Computed values

| Formula | Space group | Case | Theory | Remark | Surface energy [J m-2] |
|---|---|---|---|---|---|
| Li4SSe | R-3m, #166 | (11-20) facet, 4.2 Å film | revTPSS | doubtful: it includes the strain energy of another functional's geometry | 0.44 |
| BaAlSi | P-6m2, #187 | (11-20) facet, 6.4 Å film | PET-MAD-S 1.6 (machine-learned potential) | - | 0.90 |
| HgZnTe2 | R3m, #160 | (11-20) facet, 4.4 Å film | PBEsol | - | 0.19 |
| CaPd2P2 | I4/mmm, #139 | (100) facet, 8.2 Å film | PET-OMat-S (machine-learned potential) | - | 0.85 |